{"compound": "RbFeAs3O9", "space_group": "P-6c2", "method": "PBE+U", "cell volume per atom [Å³ per atom]": 17}